* Ba3In5 (P63/mmc), Pb substituting for In (3-fold site), 1 in 20: PBEsol density of states within about 0.4 eV of the Fermi level 0.538 states/eV per atom
* MgHfPt₁₄ (P4/mmm), neutral platinum vacancy (VPt) (site 4 of 5), simulation box of 32 atoms: PBEsol density of states within about 0.4 eV of the Fermi level 1.049 states/eV per atom
* HfZr₄In (P2/m): TM density of states within about 0.4 eV of the Fermi level 1.161 states/eV per atom
* Zn₁₂In (I4/mmm): r2SCAN density of states within about 0.4 eV of the Fermi level 0.295 states/eV per atom
* 6R-TaSe2 (R3m), Re substituting for Ta (site 2 of 2), 1 in 8: PBEsol density of states within about 0.4 eV of the Fermi level 0.387 states/eV per atom
* Cr5Ge3C (P63/mcm), Co substituting for Cr (8-fold site), 1 in 20: PBEsol density of states within about 0.4 eV of the Fermi level 0.953 states/eV per atom, spin polarisation near the Fermi level 0.00 %, net spin moment of the cell 13.32 μB, largest spin moment on one atom 1.209 μB
* IrPd₃Al₄ (R3): LDA density of states within about 0.4 eV of the Fermi level 0.386 states/eV per atom
* RuPt₂Ni₂Al₅ (P4mm): HISS density of states within about 0.4 eV of the Fermi level 0.242 states/eV per atom